Sc4Rh7Ge6 in Im-3m, (211) surface plane; r2SCAN meta-GGA; surface energy σ: 1.78 J/m2
wurtz-stannite Cu2CdSiS4; r²SCAN+rVV10; formation enthalpy: -0.64 eV atom⁻¹